{"formula": "K₅CuSe₃", "sg": "P6̄2m", "xc": "HSE06", "theoretical minimum direct energy gap [eV]": 1.690}